{"formula": "Pd", "sg": "Fm-3m", "case": "(001) surface, 5.8 Å film", "xc": "LDA+SOC", "E_vac − E_F [eV]": 5.5, "observed": "Pd (Fm-3m): work function 5 eV (polycrystal, outgassed and annealed at high temperature in high vacuum)"}
{"formula": "pyrite-type OsSe2", "case": "neutral antisite Os on the Se sublattice, Os-rich limit, 24-atom supercell", "xc": "rev-vdW-DF2", "remark": "doubtful: it includes the strain energy of another functional's geometry", "formation energy E_f [eV]": 3.3}
{"formula": "N3NbTaV", "sg": "Amm2", "xc": "DFT-r2SCAN", "ΔH_f [eV/atom]": -1.3}
{"formula": "AgCuZn2", "sg": "P4/mmm", "case": "(110) face, 8.5 Å slab", "xc": "DFT-PBE", "nearest-neighbor distance averaged over all atoms [Å]": 2.591, "z_max − z_min of the slab's atomic positions [Å]": 6.452, "shortest nearest-neighbor distance [Å]": 2.511}
{"formula": "Ag2Sr", "sg": "Imma", "xc": "DFT-PBEsol", "average DOS within approximately ±0.4 eV of the Fermi level [states/eV per atom]": 0.397}
{"formula": "As2Ga3P", "sg": "P3m1", "case": "neutral missing As atom (site 2 of 2), +0.5% biaxial strain in the (0001) plane (cubic {111}), 24-atom supercell", "xc": "HSEsol", "remark": "doubtful", "total spin moment m_s of the cell [Bohr magnetons]": 0.000, "largest local spin magnetic moment μ_spin [Bohr magnetons]": 0.000}
{"formula": "Hf2Nb4B3C2", "sg": "C2", "xc": "PET-OMat-S (machine-learned potential)", "Voigt–Reuss–Hill shear modulus [GPa]": 139.1, "VRH Young's modulus [GPa]": 338.1, "highest zone-center phonon frequency of the computed cell [cm^-1]": 679.0, "E_mix (ref. Hf2Nb4C5 and Hf2Nb4B5, both C2) [meV atom⁻¹]": -17.82}
{"formula": "SSeSn", "sg": "C2/m", "case": "2D sheet, layer number N = 1", "xc": "DFT (LDA)", "E_vac − E_VBM [eV]": 6.3}